First-principles data

Q: What does PET-OMat-S (machine-learned potential) give for Hf3P2Se2S (Amm2, no. 38) (at 1.5 GPa)?
A: The cell volume per atom is 20.2 A^3/atom.